First-principles data

Formula, System, Functional, Remark, Activation energy relative to the separately adsorbed reactants [eV]
"conversion of surface-bound cyclo[CH(O)CH2CH2CHCHCH2CH2CH] to cyclo[CCH(O)CH2CH2CHCHCH2CH2] by O adatoms, with OH* as co-product, on Rh(100)", -, rev-vdW-DF2, this method missed its lab check, 0.84
reaction IrCp(CO)2* + H* → Ir(CO)2* + CpH* on Ir(100), -, r2SCAN+rVV10//rev-vdW-DF2, "the same calculation in rev-vdW-DF2 missed its lab check; an adsorbate's ring lies on the surface, and has nearly left its metal; the path may rise further; only an estimate, as no saddle converged", 1.20
the reaction Mo(CH2CHCH2)Cp(CO)2* + O* → Mo(CH2CHCH)Cp(CO)2* + OH* on Mo(110) precovered with 4.6 O per nm², 1.75 nm² cell, optB88-vdW//rev-vdW-DF2, the same calculation in rev-vdW-DF2 missed its lab check on clean surfaces' barriers, 1.65